a shorted capacitor of polar (Pca21) ZrO2 (001) between W(110) electrodes, 8 cation planes thick, bcc W strained to fit the film, abrupt single-domain model, polarization counted from cubic fluorite, with 1/2 O added and 1/2 H added for each outermost cation at its top interface, polarized toward the top interface / r2SCAN+rVV10 (remark: not checked against measurements; includes any change in the interface's reconstruction) / ΔE (stoichiometric to hydroxylated interface, O2 and H2 references, 0 K, uncorrected): -4.52 eV per OH added